a free-standing HfO2 slab (parent phase: tetragonal P42/nmc, orientation: (100), cation layers: 8) (hkl in the 3.6 × 3.6 × 5.2 Å cell setting, 3 H2O/37 Å² adsorbed on each face) was studied in LDA on r2SCAN+rVV10 geometries (remark: the same calculation in r2SCAN+rVV10 missed its lab check; it may have no barrier to the lower form; rough, as the bare film leaves this phase; only metastable), where its average adsorption energy E_ads per H2O molecule, referenced to the clean slab (negative if favourable) equals -1.553 eV.